We ran binary-encounter-Bethe (BEB) theory on Hartree-Fock orbitals with an ωB97M-V threshold on gaseous SiH2(NEt2) (name: (diethylamido)dihydridosilicon) (remark: not checked against measurements) and found that its total electron-impact ionization cross section at 50 eV is 15.9 Å², its total electron-impact ionization cross section at 70 eV is 16.8 Å², its total electron-impact ionization cross section at 100 eV is 16.2 Å², its total electron-impact ionization cross section at 200 eV is 12.7 Å², its total electron-impact ionization cross section at 500 eV is 7.34 Å² and its total electron-impact ionization cross section at 1000 eV is 4.42 Å².